First-principles data

crystal	space group	theory	result
CaPd2Sn2	P4/nmm	r²SCAN	resistivity times mean free path along worst axis 33.1 ×10⁻¹⁶ Ω m²
Gd₂AuGe	Amm2, No. 38	r²SCAN	resistivity times mean free path along worst axis 38.7 ×10⁻¹⁶ Ω m²; spin polarisation of current 32 %
Ni₆Au₂NS	R-3m, No. 166	r²SCAN	resistivity times mean free path along worst axis 21.7 ×10⁻¹⁶ Ω m²
Ag2Au8Al3	Cmmm	r²SCAN	resistivity times mean free path along worst axis 16.3 ×10⁻¹⁶ Ω m²
ZrNb₂N	P4/nmm, No. 129	r²SCAN	resistivity times mean free path along worst axis 19.7 ×10⁻¹⁶ Ω m²
NiPtZn₂	I4/mmm, No. 139	r²SCAN	resistivity times mean free path along worst axis 13.3 ×10⁻¹⁶ Ω m²
Er₃Ni₁₉B₁₀	C2/m, No. 12	r²SCAN	resistivity times mean free path along worst axis 25.9 ×10⁻¹⁶ Ω m²
TbRe₂	P6₃/mmc, No. 194	r²SCAN	resistivity times mean free path along worst axis 15.0 ×10⁻¹⁶ Ω m²
Zr4Rh	I4/m	r²SCAN	resistivity times mean free path along worst axis 14.3 ×10⁻¹⁶ Ω m²
La2Ni4PdGe3	P-4m2	r²SCAN	resistivity times mean free path along worst axis 36.7 ×10⁻¹⁶ Ω m²
CoAuSe4	P2/m	r²SCAN	resistivity times mean free path along worst axis 795 ×10⁻¹⁶ Ω m²
VRh₂Pt₄	C2/m, No. 12	r²SCAN	resistivity times mean free path along worst axis 12.0 ×10⁻¹⁶ Ω m²; spin polarisation of current 3 %
Ta₄Co₃	P6/mmm, No. 191	r²SCAN	resistivity times mean free path along worst axis 14.8 ×10⁻¹⁶ Ω m²
LaPtCuSn₂	P2₁/m, No. 11	r²SCAN	resistivity times mean free path along worst axis 24.2 ×10⁻¹⁶ Ω m²
La₄Te₃	C2/m, No. 12	r²SCAN+rVV10	resistivity times mean free path along worst axis 40.5 ×10⁻¹⁶ Ω m²
ScMg5Ag6	Immm	r²SCAN	resistivity times mean free path along worst axis 16.0 ×10⁻¹⁶ Ω m²